clean (10-10) face of InN, neutral Be atom on In's site, 1.61 nm² surface cell by r2SCAN+rVV10 -> avg. Be-host bond length (top atomic layer) 1.70 angstrom, ⟨d(Be–host)⟩ for Be in atomic layer 2 1.80 angstrom, average beryllium–host bond length (beryllium in the third atomic layer) 1.85 angstrom, ⟨d(Be–host)⟩, layer 4 1.86 angstrom, mean distance from beryllium in the sixth atomic layer to its bonded host neighbours 1.87 angstrom